Computed values

Pd2AlSn in P21/c, -1.6% uniaxial strain along [001] by PBEsol => density of states within about 0.4 eV of the Fermi level 0.275 states/eV per atom, energy relative to the unstrained cell 1.291 meV/atom, uniaxial stress, positive in tension -1.615 GPa
Fe2NiPdTe8 in C2/m, on the lattice of Fe2PdPtTe8 by PBEsol => density of states within about 0.4 eV of the Fermi level 0.754 states/eV per atom, spin polarisation near the Fermi level -33.78 %, largest spin moment on one atom 0.823 μB